Computed values

When Zn_4 supported on the 0.25 ML (2×2) phase of hcp-bound O on Ru(0001) (lowest form found, unreacted with the surface) is calculated with GGA-PBEsol (remark: the same calculation in r2SCAN+rVV10 missed its lab check; a much lower form may have been missed; a larger cell may hold a lower, longer shape; rests on an intact structure that is metastable against reacting with the surface), the energy gain per atom on clustering of isolated adatoms (positive if clustering is favorable) is 0.18 eV, the E_(N−1) + E1 − EN (adsorbed clusters and isolated adatom) is 0.32 eV, the E_f/atom, referenced to the bulk metal is -0.03 eV, the Eb = (E_slab + n E_atom − E_cluster/slab)/n is 1.61 eV and the fragmentation energy, N → 2 + 2 atoms, both fragments adsorbed is 0.15 eV.
When a C atom (in CHO2; bonded to H and 2 O) of the adsorbed product of the step OH* + HCOOH → O2CH* + H2O on hydroxylated (001) face of anatase-phase TiO2 bearing 4.7 terminal OH groups per square nanometer (coverage 0.78 per nm²) is calculated with r2SCAN+rVV10 (remark: the real surface's full reconstruction is left out; the product may have lower forms), the C-H bond distance is 1.10 Å, the C-O bond distance is 1.26 Å and the vertical position with respect to the top non-H surface atom prior to adsorption is 0.9 Å.
We ran ωB97M-V with measured sublimation enthalpies on the reaction Co(iPr-amd)2(g) + 17/10 SiH4(g) → Co(s) + 17/10 SiH3N(C(CH3)(NCH(CH3)2))(CH(CH3)2)(g) + 1/4 CH3CH2CH3(g) + 3/5 HCN(g) + 21/20 CH4(g) (iPr-amd: N,N'-diisopropylacetamidinate) (remark: this method missed its lab check) and found that its change in enthalpy on reaction, ΔH, at 298 K is -1.63 eV.
We ran r2SCAN+rVV10//rev-vdW-DF2 on the reaction Ru(EtCp)2* → Ru(cyclo[C(CHCH3)CHCHCHCH])(EtCp)* + H* on Al-terminated RuAl(100) precovered with 1.9 (EtCp) per nm² (1.61 nm² cell) (remark: the same calculation in rev-vdW-DF2 missed its lab check on clean surfaces' barriers; the layer has a lower arrangement that the search missed; the layer rearranges into a higher form than its reference, and a lower one may exist; the search may have missed a lower arrangement of the layer) and found that its forward barrier Ea,fwd, referenced to the adsorbed reactant is 2.11 eV, its transition-state energy referenced to the vapor-phase reactant is 1.17 eV and its change in transition-state energy from the clean surface, with both energies relative to the gas is 0.73 eV.
When a C atom (in C8H21N2Si; bonded to 2 H, N and C; one of 4 alike) of reacted SiH2(NEt2)2 (split into C8H21N2Si (on O) and H (on Mo)) on Mo(110) with half a monolayer of O adsorbed at three-fold hollows in a (2×1) pattern (coverage 0.55 per nm²) is calculated with r2SCAN on r2SCAN+rVV10 geometries (remark: other products may be lower), the net Bader charge of the carbon atom in the ground state is 0.37 e, the Bader charge on core-ionised C, counting the hole's positive charge is -0.73 e, the gain in QTAIM electron population of the adsorbate due to the core hole (exaggerates the charge transfer) is 0.23 and the spread of the C 1s initial-state shifts across like atoms (highest minus lowest) is 0.35 eV.
When gaseous Hf(NHMe)(NMe2)3 (name: tris(dimethylamido)(methylamido)hafnium) is calculated with B2GP-PLYP-D3(BJ)//ωB97X-D3(BJ) (remark: not checked against measurements; the ion is at best metastable), the EA (adiabatic) is -0.72 eV and the vertical detachment energy (VDE) of the anion is 0.25 eV.
When an N atom (in C4H12HfN2; bonded to 2 C and Hf, and to Hf of the surface) of the adsorbed product of the step Hf(NMe2)3* → Hf(NMe2)2* + NMe2* (earlier: Hf(NMe2)4 dissociates at its bond to NMe2) on clean m-HfO2(-111) (coverage 0.76 per nm²) is calculated with r2SCAN ΔSCF on r2SCAN+rVV10 geometries (remark: its lab check passed, but had no case like this; the product may have lower forms), the EB(N 1s) (adsorbate-free surface E_vac = 0, calibrated to one experimental line) is 403.22 eV.
We ran LAK on r2SCAN geometries on an O atom (bonded to 3 Ga; 2.77 Å from the defect) at interstitial H (charge +1; as a hydroxyl; nearest metals Ga at 2.3 Å, Ga at 2.6 Å, Ga at 2.7 Å, Ga at 2.7 Å and Ga at 2.9 Å) in amorphous Ga2O3 (remark: such values missed their lab check; a learned potential made the glass) and found that its ¹⁷O quadrupolar coupling constant C_Q is 4.79 MHz.
When vacancy-assisted Y migration in ZrB2 (space group P6/mmm) (on Zr's site, paired with a vacancy of Zr) is calculated with optB86b-vdW on r2SCAN geometries (remark: the same calculation in r2SCAN missed its lab check; may not be converged with the cell's size), the diffusion activation energy at constant vacancy concentration is 6.08 eV.
When a Ga atom (bonded to 5 O; to 4 O without the defect; 2.51 Å from the defect) at interstitial H (charge -1; as a hydroxyl; nearest metals Ga at 2.3 Å, Ga at 2.5 Å, In at 2.5 Å, Ga at 2.9 Å and In at 3.0 Å) in amorphous InGaO_x (In/Ga = 1/2) is calculated with HSE06 on r2SCAN geometries (remark: such values missed their lab check; a learned potential made the glass; metals trap two of the electrons, and in HSE06 such forms are almost never as stable as charge +1; includes a lasting rearrangement of the glass), the C_Q(⁷¹Ga) is -18.9 MHz.
When an interstitial metal atom, Ti, in organosilicate low-k dielectric (SiCOH) with [CH3]/[Si] = 2/3 (charge +1, Fermi level at mid-gap, mean over cells' lowest sites) is calculated with HSE06 on r2SCAN geometries (remark: not checked against measurements; the glass is a bond-switching model), the solution energy relative to an isolated Ti atom is -3.24 eV.
When the point defect Ir(Al) in ordered Sc0.125Al0.875N (space group Cm) (an ordered alloy, on the 2a site with 4 N neighbours at a mean 1.91 Å) is calculated with r2SCAN with HSE06 band edges (remark: spin-orbit coupling matters here, and is left out; less sure for a partly filled d or f shell; a charge may not be stable; an unsure finite-size correction; the carriers may be the host's own; the host's gap may be too narrow), the triple donor level (2+/3+) above Ev is 0.18 eV and the triple donor level (2+/3+) below Ec is 5.16 eV.